Calculations on a surface Hf atom (bonded to 4 F and 4 O; 2.2 Å below the adsorbate-free surface's top heavy atom; one of 2 alike) beside intact adsorbed CoCp(CO)2 on fluorinated m-HfO2(-111) at a coverage of 18.3 F atoms nm⁻² (surface coverage 0.76 nm⁻²) with r²SCAN ΔSCF on r²SCAN+rVV10 geometries (remark: its lab check passed, but had no case like this; the surface is metastable, as it has a lower form; a bond of the surface opens; less sure for a transition metal in a compound) yield an initial-state term of ΔEB(Hf 4f7/2) relative to the substrate line of 0.60 eV.